First-principles data

DFT-r2SCAN predicts that CdZnF4 (I41/a) has a main component Vzz of the EFG tensor at Cd of -0.41 ×10²¹ V/m², an EFG asymmetry (Cd) of 0.00, a main component Vzz of the EFG tensor at Zn of 2.85 ×10²¹ V/m², an EFG asymmetry (Zn) of 0.00, a size of the Zn NMR quadrupolar coupling CQ of 8.41 MHz and a max. NQR freq. (Zn) of 2.52 MHz.